Calculated properties

BaYF5 (space group C2/c), selenium incorporated on the fluorine sublattice (2-fold site), 1 out of 20
functional: AM05
total spin magnetic moment of the cell: 1 μ_B
maximum local spin moment: 0.512 μ_B

UFe4Sn2 (space group P4_2/mnm), (100) facet, 10.6 Å thick
functional: PBEsol
remark: doubtful
average nearest-neighbour interatomic distance: 2.286 angstrom
film thickness (nucleus to nucleus): 10.42 angstrom
shortest interatomic contact: 2.072 angstrom

ZnVO3 (space group Cmcm), (010) facet, 5.1 Å thick
functional: r²SCAN
IP: 5.6 eV

FeCo2Ga4 (space group I4/mmm)
functional: PBEsol
spin polarization near the Fermi level: -2.37 %
maximum local spin moment: 0.507 μ_B

KCaClBr2 (space group Cmcm), (100) facet, 8.4 Å thick
functional: r²SCAN
E_surf: 0.4 J m-2

Ca2Y3S6 (space group C2/m), neutral xenon interstitial, 33-atom cell, μ_i = μ_i(pure element)
functional: MACE-MPA-0 (machine-learned potential)
energy of formation: 2.5 eV

scheelite-type HfGeO4, bromine incorporated on the oxygen sublattice, 1 out of 16
functional: HSE06
length of lattice vector a: 4.988 angstrom
lattice parameter c: 10.77 angstrom
average distance from the dopant atom to the nearest neighboring atom: 2.443 angstrom
relative change in volume per atom: 8.080 %

KCrS2 (space group P-3m1), (10-10) facet, 12.4 Å thick
functional: SCAN+rVV10
maximum local spin moment: 3.021 μ_B

MgMnC2O6 (space group R-3), Fe substituting for Mn, 1 in 4
functional: WC
total spin magnetic moment of the cell: 19 μ_B
maximum local spin moment: 4.188 μ_B

Na3AsS4 (space group Pmn2_1)
functional: revTPSS
optical absorption threshold at 10 per micron: 3.205 eV
reflectance at 589 nm: 12.85 %
refractive index at a wavelength of 589 nm: 2.118
k at 589 nm: 0.000
refractive index at a wavelength of 193 nm: 2.584
k at 193 nm: 1.326

Cu3AsS4 (space group I-42m), silicon incorporated on the arsenic sublattice, 1 out of 4
functional: r²SCAN
substitutional energy: -2.1 eV

HfZrCN (space group I-4m2), boron incorporated on the carbon sublattice, 1 out of 8
functional: AM05
density of states N(E) averaged over approximately E_F ± 0.4 eV: 0.245 states/eV per atom

NpTe (space group Fm-3m)
functional: HSE06
density of states N(E) averaged over approximately E_F ± 0.2 eV: 1.468 states/eV per atom
spin polarization near the Fermi level: 76.80 %
maximum local spin moment: 3.873 μ_B

In3AlAs2Sb2 (space group P1), neutral antimony vacancy defect (next to 1 Al and 3 In), 32-atom supercell
functional: PBEsol
remark: doubtful
total spin magnetic moment of the cell: 0.500 μ_B
maximum local spin moment: 0.072 μ_B

M-type LuTaO4 (space group C2/c), platinum incorporated on the tantalum sublattice, 1 out of 4
functional: AM05
total spin magnetic moment of the cell: 1 μ_B
maximum local spin moment: 0.358 μ_B

Ag12SnGeS2O16 (space group I-4m2)
functional: HSE06
remark: doubtful: it includes the strain energy of another functional's geometry
mixing enthalpy with respect to I41/amd Ag6GeSO8 and I41/amd Ag6SnSO8: 0.545 meV atom⁻¹

Ta8Sn (space group I4/mmm), (100) facet, 14.7 Å thick
functional: r²SCAN+SOC
computed band gap: 0.0 eV

Zr2InS4 (space group P2/m), neutral S vacancy (site 1 of 2), 28-atom cell, from the pure elements
functional: PET-OMAD-S (machine-learned potential)
energy of formation: 3.5 eV

ordered Sc0.5In0.5N (space group R3m)
functional: LDA
computed largest energy gap near the Fermi level: 0.691 eV
computed gap between the highest occupied and lowest unoccupied levels: 0.691 eV

V2MoSi (space group Ama2), (110) facet, 3.8 Å thick
functional: r²SCAN
average nearest-neighbour interatomic distance: 2.377 angstrom
film thickness (nucleus to nucleus): 2.398 angstrom
shortest interatomic contact: 2.249 angstrom

CuGaAl (space group P4/nmm), (100) facet, 4.1 Å thick
functional: r²SCAN
average nearest-neighbour interatomic distance: 2.465 angstrom
film thickness (nucleus to nucleus): 2.113 angstrom
shortest interatomic contact: 2.453 angstrom

ordered Hg0.5Zn0.5Te (space group Pna2_1), (100) facet, 7.7 Å thick
functional: HSEsol
computed band gap: 1.8 eV

CrB-type WB, vanadium incorporated on the tungsten sublattice, 1 out of 14
functional: PBEsol
density of states N(E) averaged over approximately E_F ± 0.4 eV: 0.386 states/eV per atom

Mg2Cd4S3Se3 (space group P2/m), neutral magnesium vacancy defect, 24-atom cell, μ_i = μ_i(pure element)
functional: HSE06
remark: doubtful: it includes the strain energy of another functional's geometry
energy of formation: 5.0 eV

K3InBr4 (space group I4/mmm)
functional: LDA
elastic modulus C44: 4.65 GPa
Poisson's ratio ν_H in the Hill approximation: 0.318
longitudinal acoustic velocity (polycrystalline average): 3.255 km/s
polycrystalline transverse sound velocity: 1.681 km/s
elastic Debye temperature θ_D: 176.5 K

Sn2PtSe6 (space group P-31m), bromine incorporated on the selenium sublattice, 1 out of 18
functional: HSE06
computed largest energy gap near the Fermi level: 1.054 eV
computed gap between the highest occupied and lowest unoccupied levels: 0.000 eV

Co2PtNi4 (space group Imm2)
functional: WC
density of states N(E) averaged over approximately E_F ± 0.2 eV: 1.153 states/eV per atom
spin polarization near the Fermi level: -70.79 %
maximum local spin moment: 1.753 μ_B

LaIrPtSi2 (space group P4/nmm)
functional: vdW-DF-cx
remark: doubtful: it includes the strain energy of another functional's geometry
formation energy: -1.1 eV per atom

Y2GeO5 (space group C2/c), arsenic incorporated on the germanium sublattice, 1 out of 4
functional: HSE06
computed largest energy gap near the Fermi level: 2.533 eV
computed gap between the highest occupied and lowest unoccupied levels: 2.124 eV
total spin magnetic moment of the cell: 1 μ_B
maximum local spin moment: 0.231 μ_B

InP (space group P4_2/mnm), (001) facet, 14.6 Å thick
functional: r²SCAN
IP: 5.3 eV
observed: InP (F-43m): ionisation energy 5.85 eV

Cu2CdSiSe4 (space group Pmn2_1), zinc incorporated on the silicon sublattice, 1 out of 4
functional: r²SCAN
length of lattice vector a: 8.010 angstrom
lattice parameter b: 6.839 angstrom
lattice parameter c: 6.592 angstrom
⟨d_NN⟩ (dopant site, 4-fold coordination): 2.419 angstrom
relative change in volume per atom: 0.712 %

PbMn2Br6 (space group C2/m), two-dimensional crystal, 2 layers thick
functional: HSE06+D3(BJ)
magnetic moment per atom: 1.1 μB/atom